Relaxed structures from a DFT study of Te on Sb's site at the Sb core of the 90° Shockley partial in AlSb (F-43m)

They can include metastable forms and reference structures, such as a clean host or a free molecule. Learned potentials proposed many of the starting structures, and made any amorphous part.

The defect in the dipole's cell (Al288Sb287Te, charge -3), relaxed in r2SCAN:
576
Lattice="21.3824 -21.4636 0.0156 23.9224 21.4636 -0.0279 0 0 17.4789" pbc="T T T"
Sb 22.24 -18.343 0.031
Al 24.736 -17.432 0.03
Sb 17.027 -14.804 0.016
Sb 24.627 -14.755 0.018
Al 19.559 -13.888 0.02
Al 27.113 -13.807 0.009
Sb 11.95 -11.214 0.015
Sb 19.547 -11.201 0.016
Sb 27.087 -11.146 0.005
Al 22.076 -10.295 0.013
Sb 22.127 -7.615 0.015
Al 9.376 -6.677 0.02
Al 17.092 -6.712 0.008
Al 24.654 -6.701 0.01
Al 32.134 -6.739 0.001
Sb 32.198 -4.086 -0.004
Sb 39.509 -4.136 0.031
Sb 9.285 -3.995 0.027
Sb 17.227 -4.032 0.005
Sb 24.788 -4.025 0.015
Al 34.689 -3.185 0.009
Al 4.188 -3.121 0.023
Al 19.796 -3.142 0.013
Al 27.32 -3.107 0.006
Sb 35.131 -0.587 0.027
Sb 20.166 -0.48 0.011
Sb 27.628 -0.439 0.012
Al 22.7 0.443 0.014
Al 30.176 0.459 -0.005
Sb 38.501 2.988 -0.009
Sb 8.3 3.126 -0.005
Sb 23.014 3.112 0.006
Sb 30.606 3.124 0.001
Sb 15.623 3.258 -0.003
Al 25.554 4.023 0.01
Al 41.034 3.966 -0.005
Al 18.118 4.07 0.004
Sb 18.196 6.724 -0.003
Sb 25.68 6.703 0.001
Sb 33.28 6.671 -0.009
Al 35.845 7.525 -0.01
Al 20.698 7.605 -0.004
Al 28.217 7.597 0.006
Sb 20.728 10.271 -0.006
Sb 28.261 10.281 -0.001
Al 23.232 11.177 -0.008
Al 30.795 11.175 0.001
Sb 23.199 13.85 -0.008
Sb 30.774 13.862 -0.005
Al 18.191 14.668 -0.005
Al 25.707 14.755 -0.007
Sb 25.601 17.43 -0.007
Al 20.569 18.305 0.005
Sb 3.809 -0.453 0.113
Sb 41.57 -0.493 0.051
Al 38.978 0.327 0.106
Al 8.667 0.436 0.073
Al 1.261 0.452 0.054
Al 15.086 0.669 0.329
Al 12.726 0.664 1.415
Sb 13.325 -3.906 2.027
Al 13.263 -6.615 2.121
Al 33.829 0.399 2.052
Sb 11.927 3.175 2.065
Al 9.468 7.655 2.123
Sb 18.46 -18.344 2.204
Al 20.972 -17.434 2.21
Sb 20.857 -14.759 2.202
Sb 28.359 -14.712 2.177
Al 15.728 -13.925 2.202
Al 23.371 -13.857 2.2
Sb 15.741 -11.214 2.192
Sb 23.342 -11.181 2.196
Sb 30.824 -11.158 2.165
Al 10.693 -10.257 2.204
Al 18.28 -10.3 2.203
Al 25.852 -10.263 2.195
Al 33.34 -10.323 2.178
Sb 33.334 -7.679 2.18
Sb 18.333 -7.608 2.209
Sb 25.895 -7.593 2.193
Sb 10.711 -7.537 2.2
Al 35.855 -6.895 2.176
Al 20.879 -6.714 2.203
Al 28.411 -6.689 2.183
Sb 35.83 -4.278 2.151
Sb 5.506 -3.994 2.216
Sb 21.018 -4.033 2.213
Sb 28.525 -4.019 2.189
Al 38.257 -3.284 2.226
Al 15.969 -3.082 2.169
Al 23.568 -3.119 2.205
Al 31.049 -3.132 2.179
Sb 23.891 -0.451 2.224
Sb 31.306 -0.462 2.211
Al 19.034 0.428 2.226
Al 26.454 0.462 2.224
Al 42.822 0.457 2.191
Sb 34.477 3.032 2.164
Sb 4.603 3.12 2.197
Sb 19.284 3.102 2.19
Sb 26.804 3.131 2.198
Al 37.131 3.822 2.179
Al 21.794 4.014 2.194
Al 29.382 4.005 2.213
Al 7.06 4.088 2.152
Al 14.373 4.152 2.152
Sb 37.118 6.563 2.173
Sb 21.919 6.69 2.183
Sb 29.483 6.697 2.193
Sb 14.441 6.795 2.179
Al 16.959 7.601 2.18
Al 24.435 7.604 2.185
Al 32.042 7.565 2.202
Sb 16.974 10.253 2.177
Sb 24.483 10.284 2.18
Sb 32.081 10.274 2.186
Al 19.474 11.145 2.18
Al 27.003 11.192 2.182
Sb 19.445 13.807 2.183
Sb 26.986 13.874 2.181
Al 21.932 14.729 2.178
Al 29.51 14.786 2.184
Sb 21.831 17.399 2.182
Al 24.31 18.324 2.178
Sb 23.963 20.996 2.189
Al 8.031 -3.041 2.252
Sb 37.817 -0.658 2.339
Sb 16.538 -0.46 2.263
Al 5.119 0.465 2.271
Sb 7.72 -0.365 2.426
Sb 12.764 -0.411 3.944
Sb 35.115 -0.677 4.083
Sb 14.506 -7.54 4.344
Al 34.697 -3.298 4.326
Al 12.168 -3.011 4.271
Sb 15.537 3.107 4.318
Al 10.728 4.131 4.274
Sb 10.713 6.787 4.295
Sb 22.244 -18.335 4.397
Al 24.744 -17.426 4.397
Sb 17.06 -14.774 4.383
Sb 24.629 -14.751 4.385
Al 19.585 -13.871 4.388
Al 27.127 -13.839 4.377
Sb 11.956 -11.213 4.382
Sb 19.564 -11.189 4.382
Sb 27.094 -11.168 4.375
Al 14.48 -10.255 4.367
Al 22.09 -10.288 4.381
Al 29.599 -10.268 4.357
Sb 22.142 -7.61 4.38
Sb 29.622 -7.608 4.366
Al 17.069 -6.676 4.391
Al 24.665 -6.692 4.378
Al 32.136 -6.745 4.364
Al 9.459 -6.555 4.391
Sb 32.177 -4.09 4.375
Sb 39.51 -4.124 4.408
Sb 17.167 -3.985 4.404
Sb 24.808 -4.02 4.38
Sb 9.49 -3.819 4.401
Al 4.161 -3.127 4.39
Al 19.76 -3.123 4.393
Al 27.34 -3.101 4.384
Sb 3.792 -0.456 4.392
Sb 41.675 -0.474 4.384
Sb 27.697 -0.441 4.399
Al 15.264 0.418 4.42
Al 22.673 0.447 4.421
Al 39.137 0.407 4.381
Al 1.262 0.461 4.385
Sb 23.02 3.115 4.379
Sb 30.651 3.082 4.396
Sb 38.562 3.059 4.355
Sb 8.234 3.264 4.37
Al 33.274 3.893 4.399
Al 18.043 3.993 4.364
Al 25.559 4.032 4.379
Al 41.079 4.006 4.359
Sb 33.311 6.615 4.387
Sb 18.163 6.665 4.361
Sb 25.69 6.715 4.368
Al 35.859 7.528 4.361
Al 20.669 7.57 4.366
Al 28.227 7.621 4.368
Al 13.209 7.657 4.361
Sb 20.714 10.24 4.361
Sb 13.207 10.302 4.359
Sb 28.286 10.312 4.364
Al 15.73 11.119 4.365
Al 23.216 11.162 4.364
Al 30.825 11.225 4.362
Sb 15.717 13.763 4.365
Sb 23.189 13.837 4.363
Sb 30.842 13.932 4.361
Al 18.199 14.683 4.374
Al 25.693 14.747 4.363
Sb 25.583 17.421 4.364
Al 20.575 18.313 4.364
Sb 20.122 -0.46 4.471
Al 30.288 0.398 4.51
Al 8.829 0.675 4.709
Al 11.184 0.659 5.792
Sb 11.901 3.177 6.441
Sb 15.76 -11.181 6.549
Sb 30.834 -11.16 6.538
Sb 13.313 -3.904 6.546
Al 14.395 4.045 6.515
Sb 37.17 6.645 6.548
Sb 14.426 6.714 6.53
Al 9.476 7.645 6.496
Al 16.938 7.569 6.543
Al 24.427 7.595 6.549
Al 32.039 7.58 6.547
Sb 16.97 10.225 6.542
Sb 24.477 10.274 6.547
Sb 32.08 10.285 6.545
Al 19.471 11.126 6.546
Al 26.997 11.18 6.546
Sb 19.454 13.787 6.545
Sb 26.974 13.859 6.545
Al 21.934 14.735 6.548
Al 29.496 14.763 6.539
Sb 21.835 17.409 6.549
Sb 18.458 -18.341 6.584
Al 20.972 -17.437 6.586
Sb 20.86 -14.758 6.577
Sb 28.358 -14.704 6.578
Al 15.771 -13.878 6.566
Al 23.374 -13.858 6.574
Sb 23.343 -11.179 6.568
Al 10.695 -10.26 6.567
Al 18.298 -10.289 6.565
Al 25.853 -10.261 6.557
Al 33.343 -10.293 6.556
Sb 18.349 -7.606 6.56
Sb 25.899 -7.59 6.561
Sb 33.343 -7.646 6.557
Sb 10.71 -7.541 6.572
Al 35.856 -6.819 6.558
Al 20.891 -6.714 6.564
Al 28.417 -6.685 6.553
Al 13.259 -6.615 6.551
Sb 35.831 -4.178 6.557
Sb 5.48 -4.025 6.564
Sb 21.03 -4.039 6.561
Sb 28.547 -4.02 6.559
Al 38.256 -3.17 6.56
Al 7.992 -3.065 6.567
Al 23.578 -3.123 6.563
Al 31.053 -3.055 6.557
Al 15.925 -3.049 6.612
Sb 23.926 -0.46 6.574
Sb 31.739 -0.493 6.559
Sb 37.999 -0.495 6.562
Al 35.378 0.348 6.554
Al 18.813 0.437 6.639
Al 4.902 0.456 6.62
Al 26.461 0.463 6.562
Al 42.859 0.461 6.572
Sb 34.699 2.994 6.553
Sb 4.592 3.133 6.574
Sb 19.252 3.095 6.557
Sb 26.809 3.135 6.557
Al 37.241 3.94 6.553
Al 21.775 4.001 6.555
Al 29.382 4.023 6.554
Al 7.061 4.098 6.582
Sb 21.91 6.68 6.551
Sb 29.481 6.711 6.55
Al 24.318 18.333 6.554
Sb 24.023 21.013 6.572
Sb 7.388 -0.443 6.665
Sb 16.202 -0.376 6.783
Sb 11.152 -0.433 8.304
Al 11.8 -3.034 8.633
Al 30.285 0.397 8.606
Al 10.739 4.116 8.64
Sb 27.088 -11.145 8.746
Al 14.489 -10.288 8.74
Al 29.599 -10.264 8.724
Sb 14.539 -7.59 8.713
Sb 29.624 -7.605 8.737
Al 17.093 -6.708 8.748
Al 24.663 -6.694 8.748
Al 32.136 -6.741 8.747
Sb 32.178 -4.088 8.739
Sb 39.505 -4.129 8.713
Sb 17.227 -4.029 8.745
Al 27.334 -3.101 8.733
Sb 20.162 -0.479 8.746
Sb 27.691 -0.441 8.728
Al 22.695 0.445 8.742
Al 39.134 0.41 8.743
Sb 8.297 3.128 8.735
Sb 23.011 3.114 8.74
Sb 30.65 3.082 8.713
Sb 15.62 3.258 8.736
Al 33.273 3.894 8.706
Al 25.551 4.026 8.734
Al 41.079 4.013 8.749
Al 18.114 4.071 8.743
Sb 33.309 6.618 8.71
Sb 18.194 6.725 8.734
Sb 25.678 6.706 8.735
Sb 10.704 6.771 8.68
Al 35.856 7.532 8.732
Al 13.21 7.625 8.712
Al 20.697 7.603 8.736
Al 28.215 7.602 8.733
Sb 13.206 10.278 8.716
Sb 20.73 10.267 8.734
Sb 28.26 10.285 8.733
Al 15.726 11.108 8.721
Al 23.232 11.177 8.732
Al 30.795 11.179 8.73
Sb 15.714 13.754 8.719
Sb 23.203 13.85 8.732
Sb 30.774 13.865 8.73
Al 18.195 14.677 8.716
Al 25.708 14.757 8.734
Sb 25.606 17.432 8.736
Al 20.569 18.31 8.731
Sb 22.238 -18.339 8.779
Al 24.735 -17.431 8.774
Sb 17.057 -14.765 8.759
Sb 24.628 -14.753 8.761
Al 19.583 -13.865 8.763
Al 27.114 -13.806 8.751
Sb 11.953 -11.208 8.757
Sb 19.56 -11.181 8.757
Al 22.088 -10.283 8.754
Sb 22.136 -7.605 8.755
Al 9.377 -6.677 8.759
Sb 9.284 -3.994 8.768
Sb 24.8 -4.02 8.751
Al 34.697 -3.297 8.787
Al 4.192 -3.119 8.767
Al 19.796 -3.14 8.751
Sb 41.669 -0.477 8.754
Al 8.663 0.436 8.815
Al 1.279 0.459 8.813
Sb 38.563 3.062 8.754
Sb 3.821 -0.45 8.862
Sb 35.108 -0.676 9.022
Al 15.084 0.668 9.069
Al 12.724 0.664 10.155
Sb 13.325 -3.905 10.767
Sb 37.813 -0.659 10.781
Sb 11.927 3.175 10.804
Sb 20.858 -14.758 10.949
Sb 28.359 -14.712 10.919
Al 15.728 -13.924 10.943
Al 23.371 -13.857 10.944
Sb 15.741 -11.213 10.935
Sb 23.342 -11.181 10.938
Sb 30.824 -11.158 10.908
Al 10.693 -10.257 10.944
Al 18.28 -10.3 10.943
Al 25.853 -10.263 10.936
Al 33.34 -10.323 10.92
Sb 33.334 -7.679 10.927
Sb 18.333 -7.607 10.95
Sb 25.895 -7.593 10.934
Sb 10.711 -7.537 10.941
Al 35.855 -6.895 10.937
Al 20.879 -6.714 10.941
Al 28.412 -6.689 10.923
Al 13.264 -6.614 10.863
Sb 21.018 -4.033 10.95
Sb 28.524 -4.02 10.925
Al 38.257 -3.284 10.894
Al 15.969 -3.082 10.909
Al 23.568 -3.119 10.935
Al 31.049 -3.132 10.934
Sb 23.891 -0.451 10.944
Sb 31.305 -0.462 10.905
Al 26.454 0.461 10.911
Al 42.822 0.458 10.943
Sb 34.477 3.033 10.94
Sb 4.603 3.12 10.941
Sb 19.284 3.102 10.927
Sb 26.804 3.13 10.915
Al 37.131 3.824 10.928
Al 21.794 4.014 10.93
Al 29.382 4.004 10.896
Al 7.06 4.088 10.894
Al 14.373 4.153 10.892
Sb 37.117 6.565 10.92
Sb 21.919 6.69 10.923
Sb 29.483 6.697 10.909
Sb 14.441 6.795 10.918
Al 16.959 7.602 10.918
Al 24.435 7.604 10.921
Al 32.042 7.565 10.899
Al 9.468 7.655 10.864
Sb 16.974 10.254 10.914
Sb 24.483 10.284 10.92
Sb 32.082 10.274 10.907
Al 19.473 11.147 10.916
Al 27.003 11.192 10.919
Sb 19.444 13.81 10.909
Sb 26.986 13.874 10.922
Al 21.932 14.73 10.915
Al 29.51 14.786 10.922
Sb 21.829 17.399 10.91
Al 24.309 18.324 10.917
Sb 23.963 20.997 10.942
Sb 18.46 -18.343 10.962
Al 20.972 -17.434 10.964
Sb 35.831 -4.278 10.963
Sb 5.505 -3.994 10.959
Al 8.031 -3.041 10.994
Sb 16.538 -0.459 11.002
Al 19.034 0.428 10.963
Al 5.119 0.465 11.024
Al 33.829 0.4 11.056
Sb 7.72 -0.365 11.171
Sb 12.767 -0.41 12.685
Al 12.169 -3.011 13.012
Al 38.983 0.325 13.007
Al 10.73 4.131 13.014
Sb 10.714 6.786 13.035
Sb 22.246 -18.339 13.145
Al 24.745 -17.427 13.141
Sb 17.031 -14.81 13.127
Sb 24.627 -14.753 13.128
Al 19.561 -13.892 13.13
Al 27.126 -13.84 13.119
Sb 11.953 -11.217 13.125
Sb 19.551 -11.207 13.123
Sb 27.092 -11.169 13.116
Al 14.476 -10.261 13.11
Al 22.079 -10.299 13.122
Al 29.597 -10.267 13.099
Sb 22.133 -7.62 13.12
Sb 29.62 -7.606 13.108
Sb 14.505 -7.544 13.085
Al 17.068 -6.679 13.132
Al 24.657 -6.698 13.116
Al 32.134 -6.743 13.11
Al 9.458 -6.555 13.131
Sb 32.197 -4.089 13.116
Sb 39.514 -4.127 13.092
Sb 17.168 -3.988 13.143
Sb 24.796 -4.025 13.116
Sb 9.491 -3.819 13.141
Al 34.688 -3.188 13.106
Al 4.156 -3.13 13.133
Al 19.76 -3.125 13.131
Al 27.326 -3.107 13.111
Sb 35.13 -0.589 13.081
Sb 3.779 -0.459 13.142
Sb 41.577 -0.488 13.089
Sb 27.634 -0.44 13.115
Al 22.679 0.445 13.15
Al 1.244 0.455 13.144
Al 30.178 0.46 13.121
Sb 38.5 2.988 13.118
Sb 15.539 3.107 13.057
Sb 23.023 3.114 13.114
Sb 30.606 3.123 13.108
Sb 8.237 3.263 13.11
Al 18.046 3.992 13.103
Al 25.562 4.029 13.103
Al 33.21 3.971 13.12
Al 41.032 3.963 13.112
Sb 18.165 6.664 13.098
Sb 25.692 6.713 13.102
Sb 33.282 6.669 13.106
Al 35.848 7.522 13.104
Al 20.671 7.573 13.106
Al 28.231 7.615 13.095
Al 13.21 7.653 13.101
Sb 20.712 10.246 13.101
Sb 13.207 10.298 13.1
Sb 28.287 10.307 13.098
Al 15.732 11.107 13.107
Al 23.217 11.162 13.104
Al 30.825 11.221 13.091
Sb 15.718 13.747 13.113
Sb 23.186 13.837 13.103
Sb 30.842 13.928 13.097
Al 18.194 14.676 13.097
Al 25.691 14.745 13.104
Sb 25.577 17.42 13.107
Al 20.576 18.311 13.091
Sb 20.126 -0.461 13.206
Al 15.267 0.418 13.161
Al 8.832 0.674 13.451
Al 11.187 0.66 14.532
Sb 11.904 3.176 15.181
Al 9.477 7.645 15.235
Sb 18.44 -18.363 15.323
Al 20.958 -17.45 15.326
Sb 20.847 -14.771 15.317
Sb 28.359 -14.705 15.318
Al 15.719 -13.935 15.305
Al 23.363 -13.866 15.313
Sb 15.737 -11.224 15.289
Sb 23.335 -11.187 15.308
Sb 30.834 -11.16 15.278
Al 10.693 -10.258 15.307
Al 18.277 -10.314 15.305
Al 25.846 -10.266 15.296
Al 33.344 -10.296 15.295
Sb 18.338 -7.625 15.299
Sb 25.889 -7.594 15.301
Sb 33.345 -7.649 15.297
Sb 10.71 -7.54 15.312
Al 35.857 -6.818 15.298
Al 20.881 -6.726 15.303
Al 28.406 -6.689 15.292
Al 13.259 -6.615 15.29
Sb 35.83 -4.18 15.298
Sb 5.479 -4.031 15.303
Sb 21.023 -4.048 15.3
Sb 28.52 -4.019 15.298
Sb 13.315 -3.904 15.286
Al 38.303 -3.3 15.299
Al 7.991 -3.067 15.306
Al 23.57 -3.13 15.302
Al 31.041 -3.122 15.296
Te 38.005 -0.652 15.297
Sb 23.913 -0.464 15.314
Sb 31.385 -0.463 15.297
Al 33.99 0.296 15.295
Al 42.751 0.428 15.313
Al 26.439 0.471 15.302
Sb 34.461 2.994 15.293
Sb 4.598 3.131 15.313
Sb 19.257 3.094 15.297
Sb 26.791 3.138 15.297
Al 37.093 3.807 15.293
Al 14.398 4.044 15.255
Al 21.782 3.999 15.294
Al 29.355 4.032 15.293
Al 7.065 4.098 15.321
Sb 37.111 6.552 15.287
Sb 14.428 6.711 15.269
Sb 21.913 6.68 15.29
Sb 29.472 6.718 15.29
Al 16.942 7.562 15.282
Al 24.433 7.59 15.289
Al 32.023 7.603 15.287
Sb 16.975 10.216 15.282
Sb 24.479 10.27 15.286
Sb 32.073 10.3 15.285
Al 19.469 11.135 15.286
Al 27.001 11.173 15.285
Sb 19.443 13.801 15.285
Sb 26.974 13.853 15.284
Al 21.928 14.735 15.288
Al 29.496 14.756 15.279
Sb 21.821 17.41 15.289
Al 24.304 18.333 15.294
Sb 23.952 21.008 15.311
Al 15.927 -3.049 15.351
Sb 7.389 -0.445 15.404
Al 18.821 0.436 15.378
Al 4.904 0.454 15.36
Sb 16.208 -0.376 15.522
Sb 11.155 -0.434 17.042
Al 11.8 -3.035 17.372
Al 10.741 4.115 17.379
Sb 10.705 6.77 17.419
Al 14.485 -10.295 17.476
Al 29.598 -10.263 17.462
Sb 14.538 -7.595 17.451
Sb 29.621 -7.604 17.474
Al 33.209 3.973 17.464
Al 13.211 7.621 17.451
Sb 13.206 10.273 17.455
Al 15.728 11.095 17.459
Sb 15.715 13.737 17.451
